Simulation summary

Task: estimate the r2SCAN-D4/SMD//B3LYP-D4 result for aqueous-phase Si–Br cleavage through HF attack on a SiH(SiH3)2–Br cluster representing silicon after halogen etching (reactants plus 3 explicit H2O, etchant conc. 1 M, direct non-adduct route) (remark: this method missed its lab check; in ωB97M-V/SMD it lies below a neighboring minimum, so is no barrier from that side).
Answer: Gibbs energy at 25 °C of the activated complex (formation of Si–F, rupture of Si–Br, 2 hydrogen transfers) taking the separated reactants as zero 27.1 kJ mol⁻¹

Task: estimate the HSE06 on r2SCAN geometries result for an O atom (bonded to 2 In, 1 Ga and 1 Zn; 2.49 Å from the defect) at an O vacancy (charge +2; the missing O was bonded to 1 In, 1 Ga and 2 Zn; nearest metals Zn at 2.0 Å, Ga at 2.1 Å, In at 2.3 Å, Zn at 2.8 Å and Zn at 3.0 Å) in amorphous In-Ga-Zn oxide (In:Ga:Zn = 5:1:6) (remark: such values missed their lab check; a learned potential made the glass).
Answer: ¹⁷O quadrupolar coupling constant C_Q -3.01 MHz

Q: What does DFT-HSE06 give for an Al atom (bonded to 3 O at 1.78 to 1.91 Å and 1 As at 2.34 Å; 0.6 Å into the amorphous Al2O3 from the interface) in a stack of As-terminated In0.5Ga0.5As(001) capped with Al2O3 (remark: one small model of the interface; the alloy is an ordered stand-in)?
A: The ground-state IAO charge of Al is 0.97 e.

Task: estimate the r2SCAN+rVV10 result for Mo(C6H6)2 adsorbed on a full inhibitor layer of aniline (bound by aniline → C6H6N* + ½ H2; 2.6 per nm²), less one molecule per cell, on bare Mo(110) (1.54 nm² cell).
Answer: shortest distance from the molecule's C to the surface's Mo 2.28 Å, z-position of the precursor Mo relative to the top heavy atom of the undisturbed layer 1.8 Å and net Bader charge of the adsorbed molecule -0.85 e

Task: estimate the r2SCAN+rVV10 result for the reaction O-H* + O-ZnEt* → (O)2Zn* + C2H6 (later ligand exchange; following O-H* + ZnEt2 → O-ZnEt* + C2H6; the grafted Zn is bonded to one O and one OH of the surface) on hydroxylated wurtzite ZnO(0001), with 5.6 bridging OH per nm² (1.08 nm² cell) (remark: this method missed its lab check on barriers; may be largely strain; the polar slab has an unscreened field).
Answer: E_act 1.43 eV and activation energy of the reverse reaction starting from the adsorbed products 0.74 eV

Task: estimate the DFT-r2SCAN result for an H atom (neighbours Ga at 1.55 Å (which has 3 O), Ga at 1.93 Å (4 O); nearest O at 2.42 and 2.47 Å) at an O vacancy holding one H (charge -1; as H on metal; the missing O was bonded to 3 Ga; nearest metals Ga at 1.3 Å, Ga at 1.6 Å, Ga at 2.6 Å, Ga at 3.5 Å and Ga at 3.5 Å) in amorphous Ga2O3 (remark: such values missed their lab check, which had only other elements; a learned potential made the glass; metals trap two of the electrons, and in HSE06 such forms are almost never as stable as charge +1).
Answer: ²H quadrupole coupling constant C_Q 0.101 MHz and asymmetry η_Q of the quadrupole coupling tensor 0.03

Q: What does PBEsol ΔSCF on r2SCAN geometries give for an Al atom (bonded to 5 O at 1.77 to 1.98 Å; 3.7 Å into the amorphous Al2O3 from the electrode's outer plane) in a stack of metal-insulator-metal structure with Ru(0001) electrodes and an amorphous Al2O3 dielectric (remark: atoms' shifts narrowly missed their lab check; one small model of the interface; the stack has a lower, rebuilt form; the oxide's binding energies are probably too high)?
A: The Al 2p CEBE (zero at E_F, scale calibrated to one measured line) is 74.65 eV.

Q: What does scalar-relativistic Hartree-Fock give for an isolated pair of neutral Li and Ta atoms (lowest electronic state found, head-on collision, by centre-of-mass energy) (remark: not checked against measurements; lacks spin-orbit coupling, which matters here)?
A: The minimum interatomic separation R_min in a collision at 1 eV is 1.971 Å, the minimum interatomic separation R_min in a collision at 3 eV is 1.693 Å, the minimum interatomic separation R_min in a collision at 10 eV is 1.317 Å, the minimum interatomic separation R_min in a collision at 30 eV is 1.022 Å and the minimum interatomic separation R_min in a collision at 100 eV is 0.748 Å.

Q: What does scalar-relativistic MP2 give for the isolated neutral Sc–Mo diatomic system (lowest-energy state found, with respect to the isolated atoms) (remark: not checked against measurements)?
A: The two-body interaction energy at 0.9 Å separation is 180.1 eV, the two-body interaction energy at 1 Å separation is 109.9 eV, the two-body interaction energy at 1.1 Å separation is 67.24 eV and the two-body interaction energy at 1.2 Å separation is 40.32 eV.

Task: estimate the HSE06 ΔSCF on r2SCAN+rVV10 geometries result for a surface Ga atom (bonded to 3 As, and to N of the adsorbate; 0.1 Å below the adsorbate-free surface's top heavy atom) beside the adsorbed product of the step SiMe3(NMe2) → SiMe3* + NMe2* on GaAs(110) (clean surface) (0.74 nm⁻² coverage) (remark: its lab check passed, but had no case like this; its calibration, in a metal, may not carry over; the product may have lower forms).
Answer: Ga 2p3/2 core-electron binding energy (CEBE) from the adsorbate-free substrate's vacuum level on a scale anchored to one measured line 1121.51 eV

Task: estimate the DFT-HSE06 result for Y2Ru3Ge5 [Ibam] (r2SCAN structure, axes c < a < b) (remark: this method found a gap on its coarse mesh, which may be false).
Answer: ballistic conductance per unit area across the (001) plane 0.124 ×10¹⁵ S/m², ballistic conductance per unit area across the (100) plane 0.0815 ×10¹⁵ S/m², ballistic conductance per unit area across the (010) plane 0.0392 ×10¹⁵ S/m², ballistic conductance per unit area across the (110) plane 0.0706 ×10¹⁵ S/m², ballistic conductance per unit area across the (101) plane 0.118 ×10¹⁵ S/m² and ballistic conductance per unit area across the (011) plane 0.113 ×10¹⁵ S/m²

Q: What does LAK with a full core hole on r2SCAN geometries give for an O atom (neighbours Ga at 1.83 Å (which has 5 O), In at 2.08 Å (5 O), In at 2.11 Å (6 O)) in a-In–Ga–Zn–O with cation ratio In:Ga:Zn = 3:1:2 (defect-free quenched configuration #2, spectral broadening 1 eV, measured ZnO peak used as the energy calibration standard) (remark: such values missed their lab check; a learned potential made the glass)?
A: The O K-edge absorption onset at a cross section of 0.25 Mb is 532.26 eV, the spectral centroid E_c of the oxygen K-edge absorption in the range 528 to 548 eV is 538.97 eV, the O K-edge NEXAFS peak position (1st of 4) is 534.1 eV, the E_peak (O K-edge XAS, 2nd of 4 peaks) is 536.1 eV, the oxygen K-edge NEXAFS peak position (3rd peak out of 4) is 540.9 eV and the oxygen K-edge absorption peak energy (4th of 4 peaks) is 545.0 eV.

Q: What does r2SCAN+rVV10 on rev-vdW-DF2 geometries give for an ordered monolayer of the amine C10H6F17N (R-NH2 → RNH2*, R = 1H,1H,2H,2H-perfluorodecyl) on pristine anatase TiO2(101) (molecular coverage 2.07 nm⁻², 2 per periodic cell) (remark: not checked against measurements)?
A: The per-molecule reaction energy ΔE_r (from the uncoated surface and gaseous reactant, ΔE_r < 0 favorable) is -2.25 eV.

Q: What does r2SCAN ΔSCF on r2SCAN+rVV10 geometries give for a Cl atom (in CHCl3MoO2; bonded to Mo; Cl-Mo 2.26 Å) of the adsorbed product of the step O-MoCl4* + HCOOH → O-MoCl3(O2CH)* + HCl (earlier: MoCl5 binds at O-H and loses Cl as HCl) on α-cristobalite SiO2(101) with 4.9 single silanols per nm² (coverage 0.61 per nm²) (remark: not checked against measurements; the product may have lower forms)?
A: The Cl 2p3/2 binding energy shift relative to Cl bonded to H in gas-phase HCl is -2.10 eV, the Cl 2p3/2 XPS shift due to initial-state effects, relative to H-bound Cl in HCl vapor is 0.52 eV and the screening term in ΔE_B(Cl 2p3/2) relative to H-bound Cl in HCl(g) is -2.62 eV.

Task: estimate the r2SCAN with semicore states result for an O atom (bonded to 1 In and 2 Zn at 1.84 to 2.05 Å) in a-InZnO (In:Zn = 1:2) (no defects, quench #1) (remark: such values missed their lab check; a learned potential made the glass).
Answer: ¹⁷O quadrupolar coupling constant C_Q 4.78 MHz

Q: What does DFT-PBEsol give for HfO2 in the polar orthorhombic phase (space group Pca2_1, No. 29) with uncompensated V_O on 4.69% of O sites (at zero stress, Hf32O61 supercell without domain walls, tensor axes: 1 long axis, 3 along P (P = 0 in fluorite)) (remark: not checked against measurements)?
A: The piezo coefficient d33 is -4.0 pm/V, the piezo coefficient d31 is -1.6 pm/V, the piezo coefficient d32 is -1.8 pm/V, the piezo coefficient d15 is -1.6 pm/V, the piezo coefficient d24 is 8.0 pm/V and the effective piezoelectric coefficient d33,f of a clamped film along c is -5.16 pm/V.

Task: estimate the non-spin-polarized r2SCAN+rVV10//rev-vdW-DF2 in VASP result for the surface reaction CH2C(CH2)CHO* + O* ⟶ CH2C(CH2)CO* + OH* on the Ru(0001) slab (remark: the same calculation in rev-vdW-DF2 missed its lab check; these minima needn't be the lowest).
Answer: forward reaction barrier relative to the local minimum directly before the TS 1.219 eV and activation energy for the back reaction from the local minimum just after the saddle point 0.988 eV

Q: What does DD-RSH-CAM give for a Bi-for-Hf substitution in m-hafnium oxide (remark: spin-orbit coupling matters here, and is left out; this method missed its lab check)?
A: The ε(+/-) − E_v is 2.75 eV and the E_c − ε(+/-) is 4.04 eV.

Q: What does r2SCAN+rVV10 on rescaled r2SCAN geometries give for the V_Ni–F complex in nickel monosilicide [Pnma] (Ni vacancy creation plus F insertion beside 2 Si, chemical potentials set by F2 gas and pure nickel) (remark: not checked against measurements)?
A: The dissolution energy neglecting zero-point vibrations is 0.75 eV and the solution energy with zero-point vibrational energy (ZPVE) evaluated at the r2SCAN level is 0.77 eV.

Task: estimate the DFT-r2SCAN result for SiGe (F-43m) with a substitutional gallium concentration of 1.5×10²¹ cm⁻³ (6.25% of the germanium sublattice) (chemically ordered alloy, periodic neutral impurities, r2SCAN lattice of the undoped host, spin-orbit coupling neglected) (remark: not checked against measurements).
Answer: L-valley energy relative to the conduction band minimum in the undoped host 0.421 eV and L-valley energy relative to the conduction band edge (doped minus undoped) 0.029 eV

Q: What does DFT (LDA) give for ZrO2:Mg (Pca2₁, 3.12% cation-site substitution, 1.56% of O sites vacant for charge balance) ((001)-oriented film, ε = 0% (biaxial), one Zr31MgO63 special quasirandom structure, monodomain, x1 along the long cell axis, x3 along P referenced to fluorite) (remark: not checked against measurements)?
A: The stiffness coefficient C11 is 381 GPa, the stiffness coefficient C22 is 382 GPa, the stiffness coefficient C33 is 374 GPa, the stiffness coefficient C23 is 132 GPa, the stiffness coefficient C13 is 126 GPa and the stiffness coefficient C12 is 158 GPa.

Task: estimate the rev-vdW-DF2 result for an ordered monolayer of the alkyne C10H18 (R-C≡CH → RCC* + ½ H2, R = octyl) on pristine (100) facet of Cu (molecular coverage 5.26 nm⁻², 2 per periodic cell) (remark: this kind of calculation missed its lab check).
Answer: monolayer thickness d between the uppermost atoms of the uncoated substrate and of the molecules, neglecting H 11.5 Å

Q: What does DFT-r2SCAN give for substitutional Mn solute on the Ag site at a coherent (111) twin boundary in silver [Fm-3m]?
A: The net atomic charge of Mn from Bader analysis, site nearest the fault plane is 0.81 e, the shortest interatomic distance from Mn at the site adjacent to the fault plane (closest site) is 2.888 Å, the QTAIM charge of Mn at a site remote from the fault is 0.81 e, the shortest bond length of Mn in the bulk-like region away from the fault is 2.887 Å and the relaxation volume Ω_rel in the bulk-like region distant from the fault is -1.1 Å3.

Task: estimate the r2SCAN+rVV10//rev-vdW-DF2 result for the elementary step AlClI3* → AlClI2* + I* at the Al/Rh-terminated (110) surface of RhAl (remark: this method puts whole depositions too far uphill; a pose with a barely broken bond is lower).
Answer: reaction energy with each species adsorbed separately -0.69 eV

Task: estimate the ωB97M-V/C-PCM//B3LYP-D4 with no outer waters result for the reaction [Ru(H2O)6]³⁺ + C5HF6O2⁻ ⇌ [Ru(C5HF6O2)(H2O)4]²⁺ + 2 H2O in aqueous solution (ligand, in any protonation state: hexafluoroacetylacetonate) (remark: the same calculation in ωB97M-V/SMD missed its lab check).
Answer: log K for binding at 25 °C 21.7

Task: estimate the CCSD(T)//ωB97X-D3(BJ) result for the As(OH)2 + O⁺ + 2e⁻ channel in the electron ionization of gas-phase AsO(OH)2 (remark: not checked against measurements).
Answer: thermochemical threshold E_th(0 K) 17.14 eV

Task: estimate the binary-encounter-Bethe (BEB) theory on Hartree-Fock orbitals with an ωB97M-V threshold result for gaseous B(OiPr) (name: isopropoxoboron) (remark: not checked against measurements).
Answer: total ionisation cross section σ_ion for 70 eV electrons 10.6 Å², total ionisation cross section σ_ion for 100 eV electrons 10.4 Å², total ionisation cross section σ_ion for 200 eV electrons 8.40 Å², total ionisation cross section σ_ion for 500 eV electrons 4.99 Å² and total ionisation cross section σ_ion for 1000 eV electrons 3.04 Å²

Task: estimate the DFT-HSE06 result for a vacancy of Si in diamond cubic Si [Fd-3m] (in its lowest form at each charge) (remark: the spin is unsure).
Answer: change in defect formation energy at -1.5% volumetric strain under hydrostatic deformation, charge state -1, Fermi level at the VBM -220 meV, change in defect formation energy at +1.5% volumetric strain under hydrostatic deformation, charge state -1, Fermi level at the VBM 190 meV, formation energy relative to the unstrained crystal at -2% biaxial strain in the (001) plane, most stable orientation, defect charge -1, Fermi energy at the valence band edge -874 meV, formation energy relative to the unstrained crystal at +2% biaxial strain in the (001) plane, most stable orientation, defect charge -1, Fermi energy at the valence band edge -64 meV, formation enthalpy change of the defect in charge state -1 with uniaxial loading along [110] to -1% strain, preferred orientation, Fermi energy at the valence-band edge -320 meV and formation enthalpy change of the defect in charge state -1 with uniaxial loading along [110] to +1% strain, preferred orientation, Fermi energy at the valence-band edge -10 meV

Q: What does B2GP-PLYP-D3(BJ)//ωB97X-D3(BJ) give for the gas-phase ion-pair formation e⁻ + TiCl3(NHtBu) → TiCl2(NHtBu)⁺ (rearranged) + Cl⁻ + e⁻ (remark: not checked against measurements)?
A: The thermochemical threshold E_th(0 K) is 7.96 eV.

Task: estimate the ωB97M-V/SMD//B3LYP-D4 result for the intermediate in the aqueous cleavage of the Ta-O bond of TaO(OH)2-OTaO(OH)2 (a cluster model of Ta2O5) by HCl (3 further explicit waters, etchant at 1 mol/L, its parts already together, a path on which the metal first binds the new group; at this point: with the bond whole and a new group other than water on the metal).
Answer: Ta-O Wiberg bond order (bond to the leaving group) 0.46, IAO net charge q(Ta) of the central atom 1.83 e, net atomic charge of the leaving O from IAO population analysis -0.81 e and new-bond Ta–Cl Wiberg index 0.60

Q: What does r2SCAN-D4//ωB97X-D3(BJ) give for the gas-phase ion-pair formation e⁻ + SiBr(NMe2) → Si(NMe2)⁺ + Br⁻ + e⁻ (remark: not checked against measurements)?
A: The thermochemical threshold E_th(0 K) is 7.06 eV.

Q: What does DFT-r2SCAN give for interstitial C in β-Si3N4 [P63/m] (net spin 1 μB at charge +1 and 2 μB at charge 0, in a metastable form at charge +1) (remark: this method missed its lab check)?
A: The ε(+/0) − E_v is 0.38 eV and the E_c − ε(+/0) is 4.61 eV.